Simulation summary

crystal & symmetry & functional & E_form [eV per atom] \\
\hline
Ti3Nb3Al2C4 & P3m1 & PBE & -0.73 \\